protonolysis reaction Ti(CH₃)Cl₃ + (CH₃)₂NNH₂ → Ti(CH₃N(CH₃)NH)(CH₃)Cl₂ + HCl in the gas phase / ωB97M-V//ωB97X-D3(BJ) (remark: this method missed its lab check on transition metals' reaction enthalpies) / reaction enthalpy at 298 K: 12.3 kJ/mol / Gibbs energy of reaction at 100 °C and 1 bar: 23.0 kJ/mol / Gibbs energy of reaction at 200 °C and 1 bar: 26.0 kJ/mol / Gibbs energy of reaction at 300 °C and 1 bar: 28.9 kJ/mol / Gibbs energy of reaction at 400 °C and 1 bar: 31.6 kJ/mol
oxygen vacancy with incorporated sulfur near the interface between amorphous Al₂O₃ and the amorphous InGaZnO₄ beneath it, 5.1 Å into the amorphous Al2O3 from interface 1 / r²SCAN (remark: one site in one model; a nearby site is lower; a lower state of another sort isn't counted; a lower structure may be missing; the passivant doesn't stay bonded at the defect; the defect moves or rebonds away from this site; an unsure charge correction; not checked against measurements) / binding energy (positive if bound) relative to a free S atom (Fermi level at the VBM of amorphous InGaZnO4): 4.11 eV
cubic SiC (silicon carbide) (space group F4̄3m), interstitial B at the C-core 90° Lomer dislocation, Burgers vector 1/2⟨110⟩, line along ⟨110⟩, glide plane (001), core structure: 5/7 ring, one defect per 12.3 Å of line / HSE06 on r2SCAN geometries (remark: the same calculation in r2SCAN missed its lab check in Si; the crystal between the cell's cores is strongly sheared) / binding energy to the dislocation (positive if they attract, Fermi level at mid-gap, charge +1 at the core and +3 in the bulk): 3.01 eV / binding energy to the dislocation (positive if they attract, charge +1): 3.75 eV
m-zirconium dioxide, nitrogen-germanium pair (N_{O}–Ge_{Zr}), charge +4, at a 3-fold site of O, C1 symmetry / HSE06 at r2SCAN's lattice / bond length N-O (the shortest at the defect): 1.280 Å